Simulation summary

| compound | symmetry | system | functional | remark | result |
|---|---|---|---|---|---|
| Co2HfSi2 | I4/mmm | - | r²SCAN | - | electronic density of states near the Fermi level (within about 0.2 eV) 0.412 states/eV per atom |
| BaGeSi | P-6m2 | - | HSE | - | electronic density of states near the Fermi level (within about 0.2 eV) 0.527 states/eV per atom |
| TiZn2Si | P4/mmm | (001) plane strained biaxially by -2% | r²SCAN | - | electronic density of states near the Fermi level (within about 0.2 eV) 0.294 states/eV per atom; mean magnitude of the group velocity on the Fermi surface 6.416 10⁵ m/s; strain energy 10.47 meV/atom; mean biaxial stress (tension positive) -6.173 GPa |
| CrCuTe4 | P2/m | (100) plane strained biaxially by -3% | DFT-LDA | - | electronic density of states near the Fermi level (within about 0.2 eV) 0.447 states/eV per atom; electron spin polarization in an energy window around EF -22.47 %; maximum atom-resolved spin moment 2.624 μB |
| TaHfWMo | P4mm | - | GGA-PBEsol | - | electronic density of states near the Fermi level (within about 0.2 eV) 1.154 states/eV per atom; mean magnitude of the group velocity on the Fermi surface 4.900 10⁵ m/s; G_VRH 52.02 GPa; VRH-averaged elastic modulus E 144.0 GPa; C11 289.2 GPa; C12 183.7 GPa |
| AgLaZnIn2 | I-4m2 | - | OFR2 | - | electronic density of states near the Fermi level (within about 0.2 eV) 0.416 states/eV per atom |
| TiIr | P4/mmm | - | GW (G0W0@PBE) | - | electronic density of states near the Fermi level (within about 0.2 eV) 0.762 states/eV per atom; mean magnitude of the group velocity on the Fermi surface 4.754 10⁵ m/s |
| Ag4Pt2InAl | P-6m2 | - | DFT-LDA | doubtful | electronic density of states near the Fermi level (within about 0.2 eV) 0.437 states/eV per atom |
| Pd5Ge | R32 | cell parameters taken from Pd5Sn | r2SCAN+SOC | - | electronic density of states near the Fermi level (within about 0.2 eV) 0.750 states/eV per atom |
| Zr2RuVN4 | P3m1 | on the lattice of Zr2NbVN4 | GGA-PBEsol | - | electronic density of states near the Fermi level (within about 0.2 eV) 0.529 states/eV per atom |
| NiCu2 | P-3m1 | - | GGA-PBEsol | - | electronic density of states near the Fermi level (within about 0.2 eV) 0.590 states/eV per atom; mean magnitude of the group velocity on the Fermi surface 4.778 10⁵ m/s |
| BaSrNb2O6 | Fm-3m | pressurized to 10 GPa | HSE | - | electronic density of states near the Fermi level (within about 0.2 eV) 0.193 states/eV per atom |
| NbGa | Cmcm | - | HSE | - | electronic density of states near the Fermi level (within about 0.2 eV) 0.193 states/eV per atom; mean magnitude of the group velocity on the Fermi surface 4.915 10⁵ m/s; G_VRH 74.50 GPa; VRH-averaged elastic modulus E 195.1 GPa; isotropic Poisson ratio (VRH) 0.309; polycrystalline longitudinal elastic wave velocity vl 5.722 km/s |
| Au3In | I4/mmm | - | WC | - | electronic density of states near the Fermi level (within about 0.2 eV) 0.314 states/eV per atom; mean magnitude of the group velocity on the Fermi surface 11.14 10⁵ m/s |
| zinc-blende Sn0.5Ge0.5 | - | pressurized to 2 GPa | r²SCAN | - | electronic density of states near the Fermi level (within about 0.2 eV) 0.009 states/eV per atom |
| TiPt2Se4Te2 | P-3m1 | - | r2SCAN+rVV10 | - | electronic density of states near the Fermi level (within about 0.2 eV) 0.295 states/eV per atom; electron spin polarization in an energy window around EF 62.81 %; maximum atom-resolved spin moment 0.266 μB |